Crystal & Case & Theory & Remark & Principal ²⁷Al hyperfine value (smallest in size) [MHz] & Principal ²⁷Al hyperfine value (middle in size) [MHz] & Principal ²⁷Al hyperfine value (largest in size) [MHz] \\
\hline
α-aluminum oxide & Rh-for-Al substitution, charge -3, spin 1/2, about C1 symmetry, nucleus: Al with 6 O at 1.77 to 2.04 Å, 3.02 Å from the atom with the most spin & HSE06 & this charge is never the stable one; the isotropic part lacks core polarization & 5.38 & 5.57 & 7.86 \\